Calculated properties

MgCd2Te3 (C222, No. 21), C222 order with 13% unlike pairs / DFT-PBEsol / density 5.823 g/cm³ / mean distance to the nearest neighbour 2.826 Å / lattice constant a 4.495 Å / lattice constant b 7.754 Å / lattice constant c 20.68 Å
TiCo4Cu (F-43m) / WC (remark: doubtful) / magnetic moment 0.63 μB per atom
CsKPdSi2 (P-6m2, No. 187) / vdW-DF-C09 / formation energy 0.02 eV per atom
LiAgAl2Se4 (I-4, No. 82) / TASK / hole mass (harmonic mean over directions) 1.596 m_e
Pd5SnGa (P4/mmm) / PET-OMAD-S (machine-learned potential) / elastic constant C44 69.64 GPa / Poisson's ratio (Hill average) 0.341 / longitudinal speed of sound in a polycrystal 4.632 km/s / transverse speed of sound in a polycrystal 2.274 km/s / elastic Debye temperature 302.7 K
Sn2S2TeSe (Pmc2_1, No. 26) / r2SCAN+rVV10 (remark: doubtful: it includes the strain energy of another functional's geometry) / formation energy -0.41 eV per atom
CsRb3Pd2H8 (P-4, No. 81) / DFT-r2SCAN / electron effective mass 0.99 electron masses
Ca2CdSeO6 (Fm-3m, No. 225) / DFT-r2SCAN / formation energy -1.82 eV per atom
TiMnCo6 (P4/mmm, No. 123) / DFT-PBEsol / volume 10.5 Å³ per atom
SnMoS4 (Cm) / r2SCAN+rVV10 / density of states within about 0.2 eV of the Fermi level 0.293 states/eV per atom
Pb3CdSnTe5 (R3m, No. 160) / SCAN / hole mass (harmonic mean over directions) 0.184 m_e
AuSn4InSb4 (P2, No. 3), -1% uniaxial strain along [001] / DFT-PBEsol / lattice constant a 6.606 Å / lattice constant b 6.550 Å / lattice constant c 6.571 Å / density 8.024 g/cm³ / mean distance to the nearest neighbour 2.916 Å / shortest distance from Sb to its first shell of neighbours 2.917 Å
Ag3MnF7 (Cm, No. 8) / DFT-HSE06 / computed band gap 2.36 eV
AgCdPS4 (I-4, No. 82), on the lattice of NaCdPS4 / TPSS (remark: doubtful) / hole mass (harmonic mean over directions) 1.097 m_e
CuNbMo14 (Cmmm, No. 65) / DFT-r2SCAN / longest distance from Mo to its first shell of neighbours 3.200 Å
V2MnIr9 (P4/mmm, No. 123) / SevenNet-0 (machine-learned potential) (remark: not the ground state) / bulk modulus 251 GPa